Calculated properties

crystal  symmetry  system  functional  remark  r2SCAN final-state (FS) energy of NH3 split into neighbouring adsorbates [eV]
Li2ScMg15Ge9  F222  (331) surface  DFT (r2SCAN)  on the ScMg8 side of (331), N next to Sc, H to Ge and Mg  -0.84
Eu2HfN3  P-3m1  (10-12) surface  DFT (r2SCAN)  on (10−12), N next to Eu, H to N  -1.38
CoNi2B3  Cmcm, orthorhombic  (131)-oriented surface  DFT (r2SCAN)  on (131), next to B and Ni  -1.27
K2Ba9Sn3O4  Cmmm  (010) surface  DFT (r2SCAN)  on (010), N next to Ba and K, H to O  -0.78
Ba4SrGe3  I4/mcm  (112) surface  DFT (r2SCAN)  on (112), N next to Ba and Sr, H to Ba and Ge  -1.51
Heusler Co2ZrSn  -  (110)-oriented surface  DFT (r2SCAN)  on (110), next to Co and Zr  -1.38
YNi4Ge  P6222  (10-10) surface  DFT (r2SCAN)  on the Y3Ni2Ge side of (10−10), N next to Y, H to Ni and Y  -2.57
HfMnSi  Pnma, orthorhombic  (101)-oriented surface  DFT (r2SCAN)  on (101), next to Hf and Mn  -2.46
Ca2ZnN2  I4/mmm, tetragonal  (001)-oriented surface  DFT (r2SCAN)  on (001), N next to Ca, H to N  -0.91